DFT-PBEsol predicts that monoclinic AlGa3P2Sb2 (C2) (-2% (100) biaxial strain) (remark: without LO-TO splitting) has a highest-frequency Γ mode without LO–TO splitting of 432 cm-1.
PET-OMAD-S (machine-learned potential) gives tetragonal HfTiZnIn (P4mm) (remark: without LO-TO splitting) a highest-frequency Γ mode without LO–TO splitting of 232 cm-1.
DFT (r2SCAN) gives NbV3Ni8 (Immm) (+0.5% biaxial strain in the (001) plane) (remark: without LO-TO splitting) a highest-frequency Γ mode without LO–TO splitting of 287 cm-1.
HISS predicts that Y2CuAl (Fm-3m) (remark: without LO-TO splitting) has a highest-frequency Γ mode without LO–TO splitting of 256 cm-1.